Computed values

When Ti_In-H complex near the a-HfO2/a-In2O3 interface (in the amorphous In2O3, 3.0 Å away from interface 1) is calculated with r²SCAN (remark: one site in one model; shallow levels aren't counted), the equilibrium trap charge state with E_F at E_v of a-In2O3 is 4 e and the thermodynamically stable charge state for E_F at the a-In2O3 CBM is 2 e.